Simulation summary

Task: estimate the DFT (PBEsol) result for In3PAs2 in Cmc21.
Answer: elastic-constant Debye temperature T$_D$ 249.5 K